[DFT (r2SCAN)] tetragonal ZrAg4(110) surface (I4/m), 9.2 Å film: nearest-neighbor distance averaged over all atoms = 2.889 Å, slab thickness between the outermost nuclei = 8.336 Å, minimum atomic pair distance r_min = 2.876 Å